DFT results

compound  symmetry  system  functional  remark  ⁴⁷Ti anisotropic hyperfine coupling b (A∥ = a + 2b) [MHz]
rutile TiO2  P42/mnm  Al on Ti's site next to a vacancy of O, charge 0, spin 1/2, about C1 symmetry, nucleus: Ti with 6 O at 1.91 to 2.01 Å, 3.54 Å from the atom with the most spin  DFT-HSE06  hardly checked against measurements for such a metal; the orbital term is left out, and may be large  -0.55